DFT results

crystal, symmetry, case, functional, me* [m₀]
CuCNS, P6₃mc, +1.12% shear strain between [0001] and [11-20], HSE06, 0.79